Within HISS, a 2D sheet of SnAsTe3 is found to have a work function of 5.1 eV. The (100) surface of Co3Si in Pmmn (7.9 Å film) was studied in r²SCAN+rVV10, where its work function equals 4.9 eV. A (10-10) film of Y3NiIn5 (about 13 Å thick (on the ordered crystal's own axes), with Cd for the outermost In) was studied in PBEsol, where its work function equals 3.4 eV. The (11-20) facet of epsilon′-FeH (5.2 Å thick film) was studied in r2SCAN, where its work function equals 3.8 eV. Within PBEsol, the (100) facet of Cu8Ge in I4/mmm (7.6 Å thick film) is found to have a work function of 4.6 eV. The (110) facet of Sc4ZrRh in C2/m (6.3 Å thick film) was studied in BEEF-vdW, where its work function equals 3.2 eV. As-site Ge in a sheet of MnAsS4 (1 out of 6) was studied in PBEsol, where its work function equals 5.7 eV. Within r2SCAN, the (10-10) facet of PtAgBi2 in P-3m1 (7.7 Å thick film) (remark: doubtful) is found to have a work function of 4.2 eV. The (11-20) facet of LaRhGe in P6_3/mmc (6.4 Å thick film) was studied in HSE06, where its work function equals 3.4 eV. Within vdW-DF-cx, the (010) facet of PdAu4Al in Amm2 (8.0 Å thick film) is found to have a work function of 5.0 eV. Within PBEsol, a thin film exposing the (010) face of LaIrAl (roughly 8 angstroms thick, using the ordered phase's crystallographic axes, outermost aluminum atoms replaced by indium) is found to have a work function of 3.5 eV. The (11-20) facet of CoAg2Cu in R3m (4.1 Å thick film) was studied in r2SCAN, where its work function equals 4.3 eV. The (100) facet of Ti2Nb5Mo in I4/mmm (11.4 Å thick film) was studied in rev-vdW-DF2, where its work function equals 4.9 eV. The (100) surface of AuSnAs in C2 (6.7 Å film) was studied in HISS, where its work function equals 4.6 eV. The (100) facet of Pt8In in I4/mmm (8.4 Å thick film) was studied in r²SCAN+SOC, where its work function equals 5.2 eV. Within LDA, the (11-20) facet of Zr2TiN in P6_3/mmc (4.8 Å thick film) is found to have a work function of 3.4 eV.